Calculated properties

clean Ge(001)-2×1, reaction SiH2Cl2(g) → SiHCl2* + H* (dissociative adsorption) at the two atoms of one dimer (bare Ge and bare Ge), 2.56 nm² cell by r2SCAN+rVV10 → length of the new Si-Ge bond in the product 2.36 Å, length of the new H-Ge bond in the product 1.54 Å
otherwise H-covered Ge(001)-2×1, reaction SiHCl3(g) → SiHCl2* + Cl* (dissociative adsorption; SiHCl2 goes to the Ge atom and Cl to the Si atom) at the two atoms of one dimer (bare Ge and bare Si), 2.56 nm² cell by r2SCAN+rVV10 → length of the new Si-Ge bond in the product 2.38 Å, length of the new Cl-Si bond in the product 2.08 Å